First-principles data

compound; system; theory; remark; activation barrier relative to the adsorbed reactants [eV]; transition-state energy relative to the separated reactants [eV]; reverse activation barrier [eV]
α-cristobalite SiO2(101) at a single-silanol coverage of 4.9 groups/nm²; etch step (*O)3SiF + HCOOH(g) → (*O)2SiF(OCHO) + *OH (HCOOH breaking the Si-O back bond), cell area 1.63 nm²; RPBE//r2SCAN+rVV10; r2SCAN+rVV10 missed its lab check on barriers; 1.70; 1.52; 0.04